Calculated properties

Crystal & Symmetry & Method & Result \\
\hline
BaSrPd2Al4 & Amm2 & r2SCAN & mass per unit volume 4.794 g/cm³; mean NN distance 2.706 Å; unit-cell edge length a 7.462 Å; unit-cell parameter b 4.281 Å; c lattice constant 11.83 Å; Sr-site bond distance averaged over the first neighbor shell 3.145 Å \\
Mg₂PdAg & Fm3̄m, no. 225 & r2SCAN & mass per unit volume 6.495 g/cm³; mean NN distance 2.795 Å; unit-cell edge length a 6.454 Å; mean Pd-site bond distance (CN = 8) 2.795 Å \\
CsN₂ & I4/mmm, no. 139 & r2SCAN & mass per unit volume 3.447 g/cm³; mean NN distance 1.794 Å; unit-cell edge length a 4.608 Å; c lattice constant 7.300 Å; N-site bond distance averaged over the first neighbor shell 1.155 Å \\
HgAlSI & P3m1, no. 156 & HSE06+D3 & mass per unit volume 5.239 g/cm³; mean NN distance 2.725 Å; unit-cell edge length a 3.753 Å; c lattice constant 10.05 Å; I-site bond distance averaged over the first neighbor shell 2.444 Å \\